DFT results

With PBEsol, we obtain for TiRh2Zn (space group P4/mmm) (remark: without LO-TO splitting) a highest optical phonon frequency at Γ of 291 1/cm.
With SevenNet-0 (machine-learned potential), we obtain for Cs2Li2PtO4 (space group C2/m) a formation energy of -1.20 eV/atom.
Calculations on tetragonal Cu2ZnPbSe4 (space group No. 82) (P = 4 GPa) with PBEsol (remark: without LO-TO splitting) yield a highest optical phonon frequency at Γ of 235 1/cm.
Calculations on rhombohedral carbon dioxide (space group No. 167) (P = 3 GPa) with r2SCAN+D3(BJ) (remark: doubtful) yield a relative change in volume ΔV/V0 of -15.96 %.
Calculations on rhombohedral La2PtAu (space group No. 160) with HSE06 yield an electronic DOS in a window of about ±0.2 eV centered on the Fermi energy of 0.499 states/eV per atom and an average Fermi velocity of 4.019 10⁵ m/s.
With r2SCAN, we obtain for tetragonal Cu3AlS4 (space group No. 121) (under uniaxial strain of +0.75% in the [001] direction) an atomic volume of 17.9 Å³ per atom.
Calculations on orthorhombic LaGaOS2 (space group No. 29) with PBEsol yield an atomic volume of 19.5 Å³ per atom.
Calculations on monoclinic GeBiTe2Se (space group No. 5) with r2SCAN+rVV10 (remark: doubtful: it includes the strain energy of another functional's geometry) yield a formation energy of -0.24 eV/atom.